Computed values

Calculations on a Nb2Co2In(101) slab [P4/mbm] (4.2 Å film) with DFT-r2SCAN yield a work function φ of 3.63 eV.
With DFT-PBEsol, we obtain for a Sc4PdAg3(110) slab [P4/mmm] (4.7 Å film) a work function φ of 3.54 eV.
Calculations on Br substituting for Te (next to 3 Hf) in a sheet of Hf3SnSe6Te2 (1 in 6) with HISS (remark: doubtful) yield a work function φ of 5.46 eV.
Calculations on a SrAs(11-20) slab [P-6m2] (14.4 Å film) with optB88-vdW yield a work function φ of 2.85 eV.
Calculations on a (0001) film of Sc4Ir2Si (about 15 Å thick (on the ordered crystal's own axes), with Y for the outermost Sc) with DFT-r2SCAN yield a work function φ of 2.33 eV.
With DFT-PBEsol, we obtain for the (10-10) surface of NiAs-type NbS [P63/mmc] (16.9 Å film) a work function φ of 4.22 eV.
With DFT-HSE06, we obtain for a SrMg2Ir2(100) slab [I4/mmm] (6.5 Å film) a work function φ of 3.96 eV.
With r2SCAN+rVV10, we obtain for a Ba2Pb(001) slab [Pnma] (15.9 Å film) a work function φ of 2.82 eV.
With DFT-r2SCAN, we obtain for a film, in (110) orientation, of Ta4WMo (about 9 Å thick, with Cr for the outermost W) (remark: doubtful) a work function φ of 4.68 eV.
With DFT-HSE06, we obtain for an YScAs(101) slab [P4/nmm] (10.8 Å film) a work function φ of 2.76 eV.
Calculations on the (100) surface of HfTi2Ga2 [P4/mbm] (10.8 Å film) with DFT-PBEsol yield a work function φ of 4.00 eV.
Calculations on a ZrMnGe2(100) slab [P4/nmm] (11.2 Å film) with DFT-PBEsol yield a work function φ of 4.34 eV.
With DFT-HSE06, we obtain for a Ti6Al2O(0001) slab [P-3m1] (4.6 Å film) (remark: doubtful) a work function φ of 4.67 eV.
With DFT-HSE06, we obtain for a Nb5In(101) slab [P4/mmm] (9.6 Å film) a work function φ of 3.53 eV.
With DFT-HSE06, we obtain for a LaNi2Al5(010) slab [Immm] (17.5 Å film) a work function φ of 4.02 eV.
Calculations on a FePt4(110) slab [I4/m] (13.0 Å film) with DFT-PBEsol yield a work function φ of 5.25 eV.
With vdW-DF, we obtain for the (110) surface of Nb2Ru3Al [P4/mmm] (8.7 Å film) a work function φ of 4.17 eV.
With DFT-r2SCAN, we obtain for a CuAl11(100) slab [C2/m] (14.5 Å film) a work function φ of 4.07 eV.
Calculations on a Zr2Co2Sn(100) slab [P4/mbm] (7.1 Å film) with DFT (LDA) yield a work function φ of 3.84 eV.
With vdW-DF-cx, we obtain for a TiGa2(001) slab [I41/amd] (12.1 Å film) a work function φ of 3.90 eV.
With HISS, we obtain for a Ta4W4Mo3(110) slab [C2/m] (8.9 Å film) a work function φ of 4.75 eV.
Calculations on a MgYCu2(110) slab [Fm-3m] (11.6 Å film) with DFT-PBEsol yield a work function φ of 3.28 eV.
With rMGGAC, we obtain for a film, in (110) orientation, of RuB2 (about 7 Å thick, with C for the outermost B) a work function φ of 5.37 eV.
Calculations on the (010) surface of Y6Rh5Pd [Cmmm] (14.4 Å film) with DFT-HSE06 yield a work function φ of 3.43 eV.